LaCoGe3 (No. 107), Ge-site Sn (5-fold site), 1 in every 15 substituted by HSEsol => N(E) within ~0.4 eV of EF 0.280 states/eV per atom